Simulation summary

Compound; Space group; Method; Result
Ni6BaAs2; P4/mmm, #123; r2SCAN meta-GGA; "absorption cross section per particle volume (C_abs/V) for a small sphere immersed in water, 400 to 700 nm 26 μm²/μm³; absorption cross section per particle volume (C_abs/V) for a small sphere immersed in water, 700 to 1350 nm 5.7 μm²/μm³"
MgLaPH2; P4mm, #99; r2SCAN meta-GGA; "effective mass of conduction electrons within the a–b plane 0.67 mₑ; me*[001] 0.52 mₑ"